Computed values

| Formula | Space group | Case | Functional | Remark | Result |
|---|---|---|---|---|---|
| Zn3Zr2 | P4/mbm, No. 127 | neutral Zn-on-Zr antisite defect (ZnZr), 30-site supercell, μ_Zr at the Zr-rich limit | vdW-DF2 | doubtful: it includes the strain energy of another functional's geometry | E_form 1.2 eV |
| ZrSe2 | R-3m, No. 166 | nanosheet, 2L | r²SCAN+D3(BJ)-ATM | - | cleaving energy 0.3 J/m2 |
| NaBiZr2O6 | R3 | Sb substituting for Bi, 1 in 4 | DD-PBE0 | - | computed max. energy gap near EF 4.844 eV; computed E_LUMO − E_HOMO 4.844 eV |
| Cu4AgTi3 | Pmm2, No. 25 | neutral missing Ti atom (VTi) (next to 2 Ag, 7 Cu and 3 Ti), 32-atom supercell | r2SCAN | - | mean outward displacement of first-shell atoms from the defect site -0.056 Å; largest displacement of a host atom 0.905 Å |
| MoWSe2Te2 | Cm, No. 8 | - | MACE-MPA-0+D3(BJ) (machine-learned potential) | without LO-TO splitting | top zone-centre optical mode 268 cm⁻¹ |
| TiBaS4 | C2/c, No. 15 | - | r²SCAN+D3(BJ) | - | formation energy -1.6 eV/atom |
| Pt3NiCuAl7 | Amm2 | neutral Al vacancy (site 3 of 5), 24-atom cell, from the pure elements | PBEsol | - | E_form 3.2 eV |
| LaRh2P2 | Cmme | Y substituting for La, 1 in 6 | r2SCAN | - | ΔE_sub 0.2 eV |
| VBiMg2O6 | Cmcm, No. 63 | Cl-for-O substitution (Cl_O) (4-fold site), substituted fraction x = 1/24 | vdW-DF-cx | doubtful: it includes the strain energy of another functional's geometry | ΔE_sub 3.2 eV |
| (110) NiPdSb surface | F-43m, No. 216 | 10.4 Å thick film | r2SCAN | - | work function φ 4.7 eV |
| La6AsP2Se3 | C2/m, No. 12 | neutral P-on-Se antisite defect (PSe) (site 1 of 2), 36-atom supercell | r2SCAN | - | average DOS within approximately ±0.4 eV of the Fermi level 0.364 states/eV per atom |
| HfTaMn2 | P4/mmm | (110) surface, 4.3 Å film | HSE06 | - | computed electronic band gap 0.0 eV |
| ZrCs2O3 | Cmcm, No. 63 | neutral missing Zr atom (VZr), vs. pure elements, 36 atoms/cell | r2SCAN | doubtful: it includes the strain energy of another functional's geometry | E_form 16.1 eV |
| (100) CuPd6As surface | I4/mmm, No. 139 | 10.1 Å thick film | HSE06 | - | computed electronic band gap 0.0 eV |
| (110) NbK3Se2Te2 surface | Fmm2, No. 42 | 20.2 Å thick film | r2SCAN | - | IP 5.4 eV |
| (100) Ta2ZnO6 surface | Imm2, No. 44 | 5.6 Å thick film | r²SCAN+rVV10 | - | surface formation energy 1.1 J/m2 |
| ScZr4N4 | I4/m | (001) surface, 9.1 Å film | r²SCAN+SOC | - | average DOS within approximately ±0.2 eV of the Fermi level 0.456 states/eV per atom |
| Mg3Y3Au2Cu | P31m | neutral Au vacancy, 27-atom cell, from the pure elements | HSE06 | doubtful: it includes the strain energy of another functional's geometry | E_form 2.5 eV |
| VN | I4_1md, No. 109 | Mn-for-vanadium substitution (Mn_V), substituted fraction x = 1/18 | r2SCAN | - | net magnetic moment of the simulation cell (spin only) 2 μ_B; maximum spin magnetic moment on a single atom 2.317 μ_B |
| double perovskite NbTmBa2O6 | - | Cs-for-Ba substitution (CsBa), substituted fraction x = 1/8 | PBEsol | - | lattice constant a 8.361 Å; doped-site bond distance d_avg, averaged over the 12 nearest neighbours 3.059 Å; volume change per atom -0.188 % |
| Zr2Ni2Ag | P4/mbm | (100) surface, 10.5 Å film | r²SCAN+rVV10 | - | work function φ 3.7 eV |
| Mo3WSe5Te3 | Pm, No. 6 | neutral interstitial Se (Se_i), 24-atom supercell | vdW-DF-cx | doubtful: the cell, or its vacuum, may be too small for this result | computed max. energy gap near EF 0.272 eV; computed E_LUMO − E_HOMO 0.272 eV |
| Mg6InBi5 | P-1 | (010) surface, 6.5 Å film | BEEF-vdW | - | average DOS within approximately ±0.2 eV of the Fermi level 0.350 states/eV per atom |
| Sn2Pd4ScY | R-3m, No. 166 | - | r²SCAN+SOC | - | average DOS within approximately ±0.4 eV of the Fermi level 0.460 states/eV per atom |
| D019 Fe3Ge | P6_3/mmc, No. 194 | Ni-for-Fe substitution (NiFe), dopant: Ni, 5.56% | r2SCAN | - | average DOS within approximately ±0.4 eV of the Fermi level 0.564 states/eV per atom; spin polarization around the Fermi energy -26.42 %; net magnetic moment of the simulation cell (spin only) 43.85 μ_B; maximum spin magnetic moment on a single atom 2.730 μ_B |
| Pd2SrP4 | - | (100) slab, ca. 10 Å thick, in the ordered crystal's own setting | vdW-DF-cx | - | work function φ 4.4 eV |
| GaB4P4Sb | I-4, No. 82 | neutral missing Sb atom (VSb), vs. pure elements, 40 atoms/cell | AM05 | doubtful: it includes the strain energy of another functional's geometry | E_form 4.0 eV |
| (010) Ga2CoMg surface | P2_1/c, No. 14 | 3.6 Å thick film | PBEsol | doubtful | work function φ 4.1 eV |
| ordered Fe3Ga0.5Al0.5 | P4/mmm, No. 123 | Ge-for-Al substitution (GeAl), substituted fraction x = 1/4 | PBEsol | - | average DOS within approximately ±0.4 eV of the Fermi level 0.679 states/eV per atom; spin polarization around the Fermi energy -19.84 %; net magnetic moment of the simulation cell (spin only) 54.3 μ_B; maximum spin magnetic moment on a single atom 2.340 μ_B |
| NiHfSiGe | Pm, No. 6 | - | PET-OMat-S (machine-learned potential) | - | mixing energy relative to HfNiSi2 and HfNiGe2 in the Cmcm structure 26.12 meV per atom |
| CuZn7Zr8 | Fd-3m, No. 227 | distant dopant pair | vdW-DF | - | average DOS within approximately ±0.4 eV of the Fermi level 0.678 states/eV per atom |
| (010) WBaN3 surface | C2/m, No. 12 | 7.7 Å thick film | optB88-vdW | - | IP 3.1 eV |